Computed values

- GaN in the wurtzite structure, (0001)-oriented film, -2% biaxial strain: r²SCAN (remark: the same calculation in r2SCAN+rVV10 missed its lab check) ε∞ (E ⊥ c) 5.22, out-of-plane optical dielectric constant (parallel to c) 5.56
- antipolar orthorhombic (Pbca) HfO2 with Ce on 6.25% of the cation sites, with the dopants filling adjacent cation planes in turn, normal to the polar phase's c axis, relaxed lattice, Hf30Ce2O64 simulation cell: r2SCAN+rVV10 average effective coordination number of Ce 6.8, average bond length lav of Ce 2.259 Å, average effective coordination number of Hf 6.9, average bond length lav of Hf 2.137 Å, average effective coordination number of O 3.4, average bond length lav of O 2.140 Å